Calculated properties

Calculations on CoCu2Ni (Cm) with PBEsol yield a mean Cu-site bond distance (CN = 12) of 2.497 Å.
Calculations on PtCu2 (C2/m) with PBE yield a mean Cu-site bond distance (CN = 12) of 2.653 Å.